Calculated properties

| Compound | System | Functional | Remark | Result |
|---|---|---|---|---|
| CoCp2 adsorbed on β-Si3N4(0001) with 6.0 F and 6.0 NH per nm² | adsorbed without dissociation, 0.67/nm² | RPBE-D3//r2SCAN+rVV10 | not checked against measurements | adsorption energy (negative if bound) -0.45 eV |
| MoBr4/Mo(321) | - | rev-vdW-DF2 | this method missed its lab check | adsorption energy (negative if bound) -6.58 eV; formation energy (against Mo(s), HBr(g) and H2(g)) -7.41 eV |
| CF2 on the chlorinated (-111) surface of monoclinic HfO2, carrying 2.3 terminal and 6.9 bridging Cl per nm² | adsorbed without dissociation, 0.76/nm² | rev-vdW-DF2//r2SCAN+rVV10 | not checked against measurements; at best metastable, as a reacted form is lower in r2SCAN+rVV10 | adsorption energy (negative if bound) -0.33 eV |
| SiMe2Cl2 adsorbed on Si(100)-(2×1), with one OH and one H on each dimer, and every OH on the same side of the row | coverage 0.85 per nm², intact | r2SCAN+rVV10 | not checked against measurements | adsorption energy (negative if bound) -0.44 eV |
| AlMe3 adsorbed on TiN(111), with a full layer of O in the places of the next N, and H on one O in three | coverage 1.08 per nm², intact | rev-vdW-DF2 | not checked against measurements; an idealized termination; counts from the monomer, though the vapour can be largely dimers | adsorption energy (negative if bound) -1.46 eV |
| AlMe2Cl adsorbed on amorphous SiO2 with 4.1 Si-CH3 per nm² | adsorbed without dissociation, 0.69/nm² | HSE06-D3//r2SCAN+rVV10 | not checked against measurements; one small patch, and a learned potential made the glass; counts from the monomer, though the vapour can be largely dimers | adsorption energy (negative if bound) -1.05 eV |
| MgCp2 adsorbed on fluorinated monoclinic ZrO2(-111), with 18.0 F per nm² | adsorbed without dissociation, 0.75/nm² | RPBE-D3//r2SCAN+rVV10 | not checked against measurements; partly dissociated, with a bond stretched by over 18%; the surface is metastable, as it has a lower form; a bond of the surface opens | adsorption energy (negative if bound) -0.59 eV |
| CoCp(CO)2 adsorbed on Co/Si-terminated CoSi(100) precovered with 20.5 Co per nm² | supercell area of 1.56 nm² | rev-vdW-DF2 | this method missed its lab check on clean surfaces; a pose with a barely broken bond is lower; an adsorbed state may be short-lived; it may split as it lands | adsorption energy (negative if bound) -3.33 eV |